antipolar Pbca-HfO₂ with 9.38% of the host cations replaced by scandium and 9.38% by phosphorus, cell and ions relaxed to zero stress, single Hf₂₆Sc₃P₃O₆₄ SQS cell by r2SCAN+rVV10 => CN_eff(O) 2.9, average bond length of O 2.009 Å